Compound & Space group & Case & Method & Remark & Formation energy [eV] \\
\hline
Ti$_{4}$GeSb$_{7}$ & Pm & V$_{Ti}^{×}$ (site 3 of 4), 24-atom host supercell, chemical potentials taken from the elemental phases & HSE06 & doubtful: it includes the strain energy of another functional's geometry & 2.23 \\
TiHf$_{3}$N$_{4}$ & Cmmm & V$_{N}^{×}$ (next to 5 Hf and 1 Ti), 32-atom host supercell, chemical potentials taken from the elemental phases & PBEsol & doubtful & 3.45 \\
beta-CsBiS2 & P21/c & neutral Cs vacancy, 32-atom cell, from the pure elements & MS0 & doubtful: it includes the strain energy of another functional's geometry & 3.65 \\
SnGe$_{5}$Si$_{8}$ & Cm & V$_{Ge}^{×}$ (next to 1 Ge, 1 Si and 2 Sn), 42-atom host supercell, chemical potentials taken from the elemental phases & HSE06 & doubtful: it includes the strain energy of another functional's geometry & 2.16 \\
Pt$_{2}$SnTaSe$_{8}$ & Pm & V$_{Se}^{×}$ (site 5 of 8), 24-atom host supercell, chemical potentials taken from the elemental phases & rVV10 & - & 1.41 \\
HfFeB4 & Cmmm & neutral B vacancy (site 3 of 3), 24-atom cell, from the pure elements & HSE06 & doubtful: it includes the strain energy of another functional's geometry & 2.33 \\
HfGe2SiO8 & C2/m & neutral Si-on-Ge antisite, 24-atom cell, from the pure elements & r2SCAN & - & -2.65 \\
PdAgF4 & P21/c & neutral Pd interstitial, 24-atom cell, from the pure elements & PET-OMat-S (machine-learned potential) & - & 1.69 \\